First-principles data

Calculations on V6IrSi [#200] with revTPSS yield an energy of formation of -0.50 eV per atom.